Simulation summary

Calculations on the reaction SiH2CH3* → SiH* + CH4(g) (elimination from an adsorbed fragment; the group's CH3 leaves with one of its own H atoms) at two bonded surface atoms (Si-SiH2CH3 and Si-H) on otherwise H-terminated Si(110) (slab model with a 1.25 nm² lateral cell) with transition-state theory on RPBE//r²SCAN+rVV10 (remark: not checked against measurements) yield a log k (base 10, s⁻¹) relative to the beginning of the reaction pathway, T = 400 °C of -5.7, a log k (base 10, s⁻¹) relative to the beginning of the reaction pathway, T = 600 °C of -1.3, a log k (base 10, s⁻¹) relative to the beginning of the reaction pathway, T = 800 °C of 1.6 and a log k (base 10, s⁻¹) relative to the beginning of the reaction pathway, T = 1000 °C of 3.5.
With transition-state theory on r²SCAN+rVV10, we obtain for the reaction O-AlMe(OiPr)* + H2O + H2O → O-Al(OH)(OiPr)* + CH4 + H2O (co-reactant's ligand exchange; following O-H* + AlMe2(OiPr) → O-AlMe(OiPr)* + CH4; the grafted Al is bonded to one O and one OH of the surface) on SiO<sub>2</sub>(101) surface (α-cristobalite) bearing 4.9 OH/nm² as single silanols (slab model with a 1.63 nm² lateral cell) (remark: this method missed its lab check on barriers) a log₁₀ of the first-order rate constant for reaction from the adsorbed state, in s⁻¹, at 100 °C of -1.4, a log₁₀ of the first-order rate constant for reaction from the adsorbed state, in s⁻¹, at 200 °C of 1.5, a log₁₀ of the first-order rate constant for reaction from the adsorbed state, in s⁻¹, at 300 °C of 3.3 and a log₁₀ of the first-order rate constant for reaction from the adsorbed state, in s⁻¹, at 400 °C of 4.6.
With transition-state theory on rev-vdW-DF2//r²SCAN+rVV10, we obtain for the etch step (*Ge)2GeCl2 → the surface without it + GeCl2(g) (GeCl2 leaving; once the site has reacted with 1 Cl2) on Ge(100)-(2×1) slab fully Cl-capped at the dimers, one Cl per dimer atom (periodic surface cell, 1.28 nm² in area) (remark: r2SCAN+rVV10 missed its lab check on barriers; a lower path may exist; includes the strain of a crowded layer; the products lie above the transition state) a log10 k for crossing the barrier at 25 °C (k in s⁻¹) of 8.0, a log10 k for crossing the barrier at 250 °C (k in s⁻¹) of 10.5 and a log10 k for crossing the barrier at 600 °C (k in s⁻¹) of 11.8.
With transition-state theory on r²SCAN+rVV10, we obtain for the etch step *IrF + *F → IrF2(g) (the Ir is an adatom, and takes F from the terrace) on (111) surface of iridium carrying 3.9 F per nm² on the terrace (periodic surface cell, 1.02 nm² in area) (remark: not checked against measurements; a higher saddle may lie on the way; a structure isn't fully relaxed; the products lie above the transition state) a log10 k for crossing the barrier at 25 °C (k in s⁻¹) of 1.7, a log10 k for crossing the barrier at 250 °C (k in s⁻¹) of 6.2 and a log10 k for crossing the barrier at 600 °C (k in s⁻¹) of 8.7.
Calculations on the reaction O-H* + AlMe2Cl → O-AlMeCl* + CH4 (first ligand exchange) on hydroxylated monoclinic HfO2(-111), with 2.3 terminal OH and 2.3 bridging OH per nm² (simulation box cross-sectional area: 1.31 nm2) with transition-state theory on HSE06-D3(BJ)//r²SCAN+rVV10 (remark: r2SCAN+rVV10 missed its lab check on barriers) yield a log10 of the first-order rate constant in s⁻¹ for barrier crossing from the adsorbed state at 100 °C of 5.4, a log10 of the first-order rate constant in s⁻¹ for barrier crossing from the adsorbed state at 200 °C of 7.0, a log10 of the first-order rate constant in s⁻¹ for barrier crossing from the adsorbed state at 300 °C of 8.1 and a log10 of the first-order rate constant in s⁻¹ for barrier crossing from the adsorbed state at 400 °C of 8.9.
With transition-state theory on HSE06-D3(BJ)//r²SCAN+rVV10, we obtain for the reaction Si-H* + Hf(NEtMe)4 → Si-Hf(NEtMe)3* + HNEtMe (ligand exchange on a hydrogen-ended surface) on Si0.5Ge0.5(100)-(2×1), with one H on each dimer atom (1.22 nm² cell) (remark: not checked against measurements; a lower path may exist; one random arrangement of the alloy; the products lie above the transition state) a log₁₀ of the first-order rate constant for reaction from the adsorbed state, in s⁻¹, at 100 °C of 4.9, a log₁₀ of the first-order rate constant for reaction from the adsorbed state, in s⁻¹, at 200 °C of 6.5, a log₁₀ of the first-order rate constant for reaction from the adsorbed state, in s⁻¹, at 300 °C of 7.6 and a log₁₀ of the first-order rate constant for reaction from the adsorbed state, in s⁻¹, at 400 °C of 8.4.
Calculations on the ligand transfer F* + AlCl(CH3)2 → CH3* + AlFCl(CH3), which hands CH3 to a top In atom (originally bonded to 3 O and 3 F) on surface-fluorinated bixbyite In<sub>2</sub>O<sub>3</sub>(111) (F coverage: 3.4 atoms/nm²) (periodic surface cell, 1.78 nm² in area) with transition-state theory on HSE06-D3(BJ)//r²SCAN+rVV10 (remark: r2SCAN+rVV10 missed its lab check on barriers; a higher saddle may lie on the way; the barrier may be largely the molecule's release from another site; the products lie above the transition state) yield a log10 of the first-order rate constant in s⁻¹ for reaction of the adsorbed reactant at 150 °C of -8.8, a log10 of the first-order rate constant in s⁻¹ for reaction of the adsorbed reactant at 250 °C of -4.8 and a log10 of the first-order rate constant in s⁻¹ for reaction of the adsorbed reactant at 350 °C of -2.0.
With transition-state theory on HSE06-D3(BJ)//r²SCAN+rVV10, we obtain for the reaction SiH2* → SiH* + H* (decomposition of an adsorbed fragment; the group's H moves to a surface Si atom that is two bonds from its site) bridging the two atoms of one dimer (Si and Si) on otherwise clean 2×1-reconstructed Si(001) with one P atom at the closest like top site that shares no bond with the site (slab model with a 2.36 nm² lateral cell) (remark: r2SCAN+rVV10 missed its lab check on barriers) a log10 k (k in s⁻¹) at 400 °C of 6.9, a log10 k (k in s⁻¹) at 600 °C of 8.3, a log10 k (k in s⁻¹) at 800 °C of 9.2 and a log10 k (k in s⁻¹) at 1000 °C of 9.8.
With transition-state theory on RPBE//r²SCAN+rVV10, we obtain for the etch step *MoF2 + *F → MoF3(g) (the Mo is an adatom, and takes F from the terrace) on Mo(110) with 0.9 F per nm² on its terrace (1.12 nm² cell) (remark: not checked against measurements; the products lie above the transition state) a log10 k for crossing the barrier at 25 °C (k in s⁻¹) of -0.5, a log10 k for crossing the barrier at 250 °C (k in s⁻¹) of 5.2 and a log10 k for crossing the barrier at 600 °C (k in s⁻¹) of 8.2.
Calculations on the reaction Ru(dmbd)(CO)3 → Ru(dmbd)(CO)2* + CO* (dissociative adsorption; dmbd = 2,3-dimethylbutadiene) on bare Co(0001) surface (slab model with a 0.84 nm² lateral cell) with transition-state theory on r²SCAN+rVV10 (remark: this method missed its lab check on barriers) yield a log₁₀ of the first-order rate constant for reaction from the adsorbed state, in s⁻¹, at 100 °C of 10.9, a log₁₀ of the first-order rate constant for reaction from the adsorbed state, in s⁻¹, at 200 °C of 11.5, a log₁₀ of the first-order rate constant for reaction from the adsorbed state, in s⁻¹, at 300 °C of 11.8 and a log₁₀ of the first-order rate constant for reaction from the adsorbed state, in s⁻¹, at 400 °C of 12.0.
With transition-state theory on r²SCAN+rVV10, we obtain for the reaction Ge2H6(g) → GeH3* + GeH3* (dissociative adsorption) at the two atoms of one dimer (bare Si and bare Si) on Si(001)-(2×1) with H on the surrounding sites and one subsurface Sb atom right under the reaction site (slab model with a 2.36 nm² lateral cell) (remark: this method missed its lab check on barriers) a log₁₀ of the first-order rate constant for reaction from the adsorbed state, in s⁻¹, at 800 °C of 10.0 and a log₁₀ of the first-order rate constant for reaction from the adsorbed state, in s⁻¹, at 1000 °C of 10.4.
Calculations on the reaction OH* + aniline → NHPh* + H2O (surface group's replacement) on hydroxylated Y<sub>2</sub>O<sub>3</sub> (bixbyite) (111), 3.1 bridging OH/nm^2 (slab model with a 1.94 nm² lateral cell) with transition-state theory on rev-vdW-DF2//r²SCAN+rVV10 (remark: not checked against measurements; a higher saddle may lie on the way; the product isn't quite the equation's; the products lie above the transition state) yield a log₁₀ of the first-order rate constant for reaction from the adsorbed state, in s⁻¹, at 100 °C of 2.2, a log₁₀ of the first-order rate constant for reaction from the adsorbed state, in s⁻¹, at 200 °C of 4.6, a log₁₀ of the first-order rate constant for reaction from the adsorbed state, in s⁻¹, at 300 °C of 6.1 and a log₁₀ of the first-order rate constant for reaction from the adsorbed state, in s⁻¹, at 400 °C of 7.2.
Calculations on the reaction Si2H6(g) → SiH3* + SiH3* (dissociative adsorption) at the two atoms of one dimer (bare Si and bare Si) on H-terminated Si<sub>0.75</sub>Ge<sub>0.25</sub>(001)-(2×1) apart from the reaction site, pseudomorphically strained to Si (−1.0%) (slab model with a 2.36 nm² lateral cell) with transition-state theory on HSE06-D3(BJ)//r²SCAN+rVV10 (remark: r2SCAN+rVV10 missed its lab check on barriers; one random arrangement of the alloy) yield a log₁₀ of the first-order rate constant for reaction from the adsorbed state, in s⁻¹, at 800 °C of 10.1 and a log₁₀ of the first-order rate constant for reaction from the adsorbed state, in s⁻¹, at 1000 °C of 10.5.